Calculated properties

* LiN3Na2Sn3 (P31m, trigonal): r2SCAN+rVV10 bulk modulus B_0 57 GPa
* Au24Ba11RbTh4Zn8 (P6/mmm, hexagonal): r²SCAN bulk modulus B_0 53 GPa
* Cu2N3Ni10Zn4 (I4/mmm, tetragonal): r²SCAN bulk modulus B_0 200 GPa
* Ag8Al4Y (I4/mmm, tetragonal): r²SCAN bulk modulus B_0 101 GPa
* In2GaAlAs4 (I-4): r²SCAN bulk modulus B_0 66 GPa
* Os3As2S4 (P21/c): r²SCAN bulk modulus B_0 173 GPa
* Sc3Nb2Si3 (P63/mcm): r²SCAN bulk modulus B_0 128 GPa
* CaSb2O6 (P63/mcm): r²SCAN bulk modulus B_0 111 GPa
* CdCs2Te2 (Ibam, orthorhombic): r2SCAN+rVV10 bulk modulus B_0 17 GPa
* PoRu2Te3 (R-3, rhombohedral): r2SCAN+rVV10 bulk modulus B_0 120 GPa
* BiNaRaTe3 (Cmcm, orthorhombic): r2SCAN+rVV10 bulk modulus B_0 33 GPa
* Ge4InKSe10 (I-4, tetragonal): r2SCAN+rVV10 bulk modulus B_0 13 GPa